Calculated properties

With ωB97M-V/SMD//B3LYP-D4, we obtain for the first transition state in the aqueous cleavage of the Ga-As bond of Ga(OH)2(H2O)-AsH2 (a cluster model of GaAs) by water (2 further explicit waters, in pure water, hydrolysis; at this point: H transfer) a Ga-As WBO (bond to leaving group) of 0.78, a net atomic charge of the gallium centre from intrinsic atomic orbitals of 1.14 e and an IAO partial charge of the leaving arsenic atom of 0.10 e. Calculations on the third transition state for cleavage of the Ga–As bond in the GaAs cluster model Ga(OH)2(H2O)-AsH2 by HF2⁻ in aqueous solution (3 further explicit waters, etchant at 1 mol/L, a path on which the metal first binds the new group; at this point: Ga-As breaks) with ωB97M-V/SMD//B3LYP-D4 (remark: the vibrations don't confirm a saddle) yield a Ga-As WBO (bond to leaving group) of 0.22, a net atomic charge of the gallium centre from intrinsic atomic orbitals of 1.32 e and an IAO partial charge of the leaving arsenic atom of 0.20 e. Calculations on the second intermediate in Ga–As bond cleavage of Ga(OH)2(H2O)-AsH2 (GaAs cluster model) by H3PO4 in water (no further explicit waters, etchant at 1 mol/L, a path on which the metal first binds the new group; at this point: with the bond whole and a new group other than water on the metal) with ωB97M-V/SMD//B3LYP-D4 yield a Ga-As WBO (bond to leaving group) of 0.75, a net atomic charge of the gallium centre from intrinsic atomic orbitals of 1.20 e and an IAO partial charge of the leaving arsenic atom of 0.44 e. Calculations on the second intermediate in Ga–As bond cleavage of GaCl2(H2O)-AsH2 (GaAs cluster model) by HCl in water (3 further explicit waters, etchant at 1 mol/L, its parts already together, a path on which the metal first binds the new group; at this point: with the bond whole and a new group other than water on the metal) with ωB97M-V/SMD//B3LYP-D4 yield a Ga-As WBO (bond to leaving group) of 0.74, a net atomic charge of the gallium centre from intrinsic atomic orbitals of 0.69 e and an IAO partial charge of the leaving arsenic atom of 0.44 e. With ωB97M-V/SMD//B3LYP-D4, we obtain for the GaAs model cluster GaCl2(H2O)-AsH2 at the first transition state of its gallium–arsenic bond cleavage by HF in aqueous medium (3 further explicit waters, etchant at 1 mol/L, a path on which the metal first binds the new group; at this point: Ga-F forms and H transfer) a Ga-As WBO (bond to leaving group) of 0.95, a net atomic charge of the gallium centre from intrinsic atomic orbitals of 0.73 e, an IAO partial charge of the leaving arsenic atom of -0.11 e and a Wiberg bond index of the forming Ga–F bond of 0.24. With ωB97M-V/SMD//B3LYP-D4, we obtain for transition state 2 of the Ga(OH)2(H2O)-AsH2 + HF2⁻ reaction in aqueous solution (Ga–As scission, cluster model of GaAs) (3 further explicit waters, etchant at 1 mol/L, a path on which the metal first binds the new group; at this point: H transfer) a Ga-As WBO (bond to leaving group) of 0.79, a net atomic charge of the gallium centre from intrinsic atomic orbitals of 1.19 e and an IAO partial charge of the leaving arsenic atom of 0.17 e. With ωB97M-V/SMD//B3LYP-D4, we obtain for the 2nd TS of Ga-As scission in GaAs wet etching (etchant HBr, water solvent, cluster model GaCl2(H2O)-AsH2) (3 further explicit waters, etchant at 1 mol/L, its parts already together, a path on which the metal first binds the new group; at this point: Ga-Br forms) a Ga-As WBO (bond to leaving group) of 0.69, a net atomic charge of the gallium centre from intrinsic atomic orbitals of 0.73 e, an IAO partial charge of the leaving arsenic atom of 0.41 e and a Wiberg bond index of the forming Ga–Br bond of 0.51.